{"formula": "rhombohedral Ga₂Al₂NP₃", "sg": "#160", "case": "(112̄0)-oriented surface, film thickness 7.3 Å", "xc": "r2SCAN", "CBM depth below vacuum [eV]": 3.8}
{"formula": "tetragonal InSn₂Sb₃", "sg": "#139", "case": "Se_Sb defect (next to 1 In and 5 Sn), 1 in every 15 substituted", "xc": "LDA", "remark": "doubtful", "density of states N(E) averaged over approximately EF ± 0.4 eV [states/eV per atom]": 0.478}